Simulation summary

formula, space group, case, functional, remark, magnetization M [μB per atom], lab value
Pt₆Rh₂CoSc₃, C2/m, -, HISS, -, 0.35, -
Li2UN2, P-3m1, "(11-20) surface, 5.2 Å film", DFT (r2SCAN), -, 0.13, -
Ag₃Ni₂Co₃, Cmmm, -, DFT (LDA), -, 0.75, -
Sn₄MnTe₅, I4, -, DFT (PBEsol), -, 0.50, -
SnVS₄(110), Imma, 9.8 Å thin film, hybrid DFT (HSE06), doubtful, 0.12, -
Ni₂Rh₇, P-31m, -, DFT (r2SCAN), -, 0.50, -
Pd₇NiPtFeMn₂, Cm, -, DFT (r2SCAN), -, 1.23, -
Co₄FeGe, -, "slab model of the (100) surface, thickness ≈ 15 Å, indices referred to the ordered cell, Ni substituted for the outermost Co", hybrid DFT (HSE06), -, 1.50, -
FeScSi, -, "slab model of the (100) surface, thickness ≈ 10 Å, indices referred to the ordered cell, Ni substituted for the outermost Fe", DFT (r2SCAN), -, 0.12, -
Cu₃Pt₂Co₂, C2/m, -, HISS, -, 0.74, -
Co₂Ir₂Ru(10-10), P-3m1, 9.2 Å thin film, DFT (PBEsol), -, 0.69, -
NiFe₃(0001), R-3m, 4.8 Å thin film, DFT (LDA), -, 2.22, -
GaCo₅C₂, Immm, -, hybrid DFT (HSE06), not the ground state, 0.93, -
Co2Ge, -, "(100) film, about 7 Å thick, with Ni for the outermost Co", DFT (PBEsol), -, 0.43, -
VScO₃(0001), R-3, 9.3 Å thin film, DFT (PBEsol), -, 0.40, -
UNa₂O₃(010), C2/m, 10.2 Å thin film, DFT (r2SCAN), -, 0.33, -
Pt₂MnSe₆, C2/m, "2D sheet, number of layers: 2", DFT (r2SCAN), -, 0.33, -
Co₂Mn(001), Cmcm, 3.9 Å thin film, PBEsol+SOC, -, 0.80, -
InMnCsCl₆(11-20), P312, 6.5 Å thin film, hybrid DFT (HSE06), -, 0.56, -
Co₄Fe, -, "slab model of the (0001) surface, film thickness ~8 Å, {111}-oriented with respect to the parent cubic axes, Ni in place of the outermost Co", vdW-DF2, -, 1.67, -
Pt₂Co₃Fe₂, C2/m, -, DFT (r2SCAN), doubtful: it relaxed to a cell whose proportions differ from the given one's by over 8%, 1.77, -
rutile-type chromium dioxide(100), -, 8.8 Å thin film, rev-vdW-DF2+U, -, 0.67, -
AgNiPt₂(11-20), R-3m, 4.1 Å thin film, DFT (PBEsol), -, 0.47, -
Mn₃CrHf₂, R-3m, -, DFT (PBEsol), -, 0.30, -
VNb₂Ti(110), F-43m, 9.0 Å thin film, BEEF-vdW, -, 0.38, -
Pd3Ni7, C2/m, -, hybrid DFT (HSE06), "doubtful: the cells may be in different spin or electronic states, so their differences needn't come from the stated change", 0.71, -
Heusler-type trimanganese silicide, -, -, AM05, doubtful, 0.27, -
GaPd₂Pt₂Fe₄Si₂Ge, I4mm, -, LAK, -, 0.79, -
AuEuAs(11-20), P6₃/mmc, 8.8 Å thin film, hybrid DFT (HSE06), -, 2.33, -
triiron aluminide, P6₃/mmc, -, DFT (PBEsol), -, 1.58, Fe3Al (Fm-3m): saturation moment per atom = 1.3 μB
Ni₂Co, P-3m1, -, rVV10, -, 0.96, -
Pt₇V(100), I4/mmm, 9.7 Å thin film, DFT (PBEsol), -, 0.05, -